HSE06 on r2SCAN geometries gives SnO2 (P42/mnm) with Se on 4.17% of the Sn sites (1.1×10²¹ cm⁻³) (periodic array of neutral dopants, at the undoped r2SCAN lattice, no spin-orbit coupling) (remark: not checked against measurements) a theoretical mean energy of the impurity band in the gap (above the valence band edge) of 0.92 eV, a theoretical bottom of the impurity band in the gap (above the valence band edge) of 0.70 eV, a theoretical top of the impurity band in the gap (above the valence band edge) of 0.98 eV, a filling of the impurity band in the gap of 100 %, a share on Se of the impurity band in the gap of 19 % and a share on Se's neighbors of the impurity band in the gap of 57 %.
LAK on r2SCAN geometries gives InGaZnO4:Sb (R3m, 11.1% substitution on the Ga site, [Sb] = 1.4×10²¹ cm⁻³) (periodically doped crystal, Ga and Zn segregated by layer, neutral dopants in a C_s configuration, cell held at the pristine r2SCAN size and shape, no spin-orbit interaction) (remark: not checked against measurements; another form is close in energy, and other methods may prefer it) a theoretical mean energy of the impurity band in the gap (above the valence band edge) of 1.74 eV, a theoretical bottom of the impurity band in the gap (above the valence band edge) of 1.22 eV, a theoretical top of the impurity band in the gap (above the valence band edge) of 1.87 eV, a filling of the impurity band in the gap of 100 %, a share on Sb of the impurity band in the gap of 31 % and a share on Sb's neighbors of the impurity band in the gap of 46 %.
HSE06 on r2SCAN geometries gives selenium-doped 4H-SiC (P6_3mc) containing 3.0×10²¹ cm⁻³ of substitutional Se_Si (6.25% of that sublattice) (periodic supercell, dopant charge state q = 0, k site next to 4 C, undoped r2SCAN cell parameters, site point group C_s, SOC not included) (remark: not checked against measurements; another form is close in energy, and other methods may prefer it) a theoretical mean energy of the impurity band in the gap (above the valence band edge) of 1.73 eV, a theoretical bottom of the impurity band in the gap (above the valence band edge) of 0.50 eV, a theoretical top of the impurity band in the gap (above the valence band edge) of 2.34 eV, a filling of the impurity band in the gap of 100 %, a share on Se of the impurity band in the gap of 28 % and a share on Se's neighbors of the impurity band in the gap of 44 %.
HSE06 on r2SCAN geometries predicts that the P63mc phase of ZnO incorporating 1.2×10²¹ Bi atoms per cm³ in place of 2.78% of its Zn atoms (non-SOC calculation, ordered array of neutral impurities, host at its undoped r2SCAN lattice constants) (remark: not checked against measurements) has a theoretical mean energy of the impurity band in the gap (above the valence band edge) of 0.39 eV, a theoretical bottom of the impurity band in the gap (above the valence band edge) of 0.14 eV, a theoretical top of the impurity band in the gap (above the valence band edge) of 0.43 eV, a filling of the impurity band in the gap of 100 %, a share on Bi of the impurity band in the gap of 21 % and a share on Bi's neighbors of the impurity band in the gap of 58 %.
TASK on r2SCAN geometries gives SnO2 (P42/mnm) with I on 3.12% of the O sites (1.7×10²¹ cm⁻³) (periodic array of neutral dopants, at the undoped r2SCAN lattice, site symmetry m, no spin-orbit coupling) (remark: not checked against measurements; the host is distorted throughout the cell; another form is close in energy, and other methods may prefer it) a theoretical mean energy of the impurity band in the gap (above the valence band edge) of 0.47 eV, a theoretical bottom of the impurity band in the gap (above the valence band edge) of 0.34 eV, a theoretical top of the impurity band in the gap (above the valence band edge) of 0.60 eV, a filling of the impurity band in the gap of 100 %, a share on I of the impurity band in the gap of 28 % and a share on I's neighbors of the impurity band in the gap of 5 %.
LAK on r2SCAN geometries gives selenium-doped 4H-SiC (P6_3mc) containing 1.3×10²¹ cm⁻³ of substitutional Se_C (2.78% of that sublattice) (neutral dopants in a periodic supercell, hexagonal site with 4 Si neighbours, lattice fixed at the undoped host's r2SCAN values, site symmetry m, without spin-orbit coupling) (remark: not checked against measurements; another form is close in energy, and other methods may prefer it) a theoretical mean energy of the impurity band in the gap (above the valence band edge) of 2.10 eV, a theoretical bottom of the impurity band in the gap (above the valence band edge) of 1.83 eV, a theoretical top of the impurity band in the gap (above the valence band edge) of 2.33 eV, a filling of the impurity band in the gap of 100 %, a share on Se of the impurity band in the gap of 3 % and a share on Se's neighbors of the impurity band in the gap of 24 %.
LAK on r2SCAN geometries gives SiGe (F-43m) with Se replacing 3.12% of the Si atoms (7.3×10²⁰ cm⁻³) (alloy with chemical order, periodic uncharged dopants, r2SCAN-optimized lattice of the undoped material, site-symmetry group -43m, spin-orbit effects ignored) (remark: not checked against measurements; its carriers are neither clearly free nor bound) a theoretical mean energy of the impurity band in the gap (above the valence band edge) of 0.99 eV, a theoretical bottom of the impurity band in the gap (above the valence band edge) of 0.53 eV, a theoretical top of the impurity band in the gap (above the valence band edge) of 1.15 eV, a filling of the impurity band in the gap of 96 %, a share on Se of the impurity band in the gap of 13 % and a share on Se's neighbors of the impurity band in the gap of 45 %.
TASK on r2SCAN geometries predicts that GaSb (F-43m) with N replacing 3.12% of the Sb atoms (5.5×10²⁰ cm⁻³) (periodically repeated neutral impurity, at the pure host's r2SCAN+rVV10 lattice constants, SOC not included) (remark: not checked against measurements) has a theoretical mean energy of the impurity band in the gap (above the valence band edge) of 0.85 eV, a theoretical bottom of the impurity band in the gap (above the valence band edge) of 0.04 eV, a theoretical top of the impurity band in the gap (above the valence band edge) of 1.09 eV, a filling of the impurity band in the gap of 1 %, a share on N of the impurity band in the gap of 7 % and a share on N's neighbors of the impurity band in the gap of 22 %.